Computed values

With PBEsol, we obtain for the (100) surface of LaYBC2 [I4mm] (9.4 Å film) a DOS near E_F (about ±0.2 eV) of 0.568 states/eV per atom. With r2SCAN+SOC, we obtain for LaRuGe (100) [P4/nmm] (film 12.9 angstroms in thickness) a DOS near E_F (about ±0.2 eV) of 0.678 states/eV per atom.